Computed values

ωB97M(2)//PBE0-D3(BJ) run on the gas-phase reaction GeEt3 → GeEt2 + Et finished: bond dissociation enthalpy, ΔH_298 = 195.3 kJ/mol
r²SCAN+rVV10 run on wurtzite AlN with Mg on 16.7% of the cation sites and Ta on 8.33% of the cation sites, (0001) film at -2% biaxial strain, one quasi-random Al36Mg8Ta4N48 cell finished: average Born dynamical charge of Al transverse to the c axis = 2.58 e, average cc component of the Born effective charge tensor of Al = 2.70 e, average Born dynamical charge of Mg transverse to the c axis = 1.83 e, average cc component of the Born effective charge tensor of Mg = 2.01 e, average Born dynamical charge of Ta transverse to the c axis = 3.73 e, average cc component of the Born effective charge tensor of Ta = 4.14 e
HSE06 hybrid DFT run on La_Si in an amorphous-SiO₂ stack between TaN(001) electrodes carrying 4.0×10¹⁴ additional O per cm², distance to the outermost electrode plane 3.7 Å, interface 1, in am-SiO₂, coordination 4 O, sheet density 8.0×10¹³ cm⁻² (remark: one site in one model; includes another atom's leaving its site) finished: defect-induced gain in Bader electrons of the electrode = -0.37, Q_Bader(La) = 2.30 e
HSE06 (partly with r²SCAN force constants) + T-matrix and Boltzmann transport run on magnesia, cobalt-on-magnesium substitution (Co(Mg)), charge state 0, 3 unpaired spins (remark: the same calculation in r2SCAN missed its lab check; leaves out scattering by the defect's spin or reorientation) finished: critical defect concentration for a 10% drop in κ_L at 300 K = 5.1e+19 per cm³